Simulation summary

[r²SCAN+rVV10] OsF7 (space group #2): V/N = 12.8 Å3/atom
[r²SCAN+U] SrAgPuCl6 (space group #163): V/N = 29.2 Å3/atom